At the PBEsol on HSE06 geometries level, a carbon–magnesium defect pair (C_O–Mg_Hf) in ferroelectric orthorhombic hafnium(IV) oxide (charge +1, spin 1/2, on the O site with 3 Hf at a mean 2.10 Å, about C1 symmetry, nucleus: Hf with 7 O at 2.10 to 2.29 Å, 2.99 Å from the atom with the most spin) (remark: the electron may be partly the host's own; the isotropic part lacks core polarization) shows a Hf-177 isotropic HFCC of 41.5 MHz and a dipolar ¹⁷⁷Hf hyperfine coupling constant T (A∥ = a_iso + 2T) of 2.18 MHz.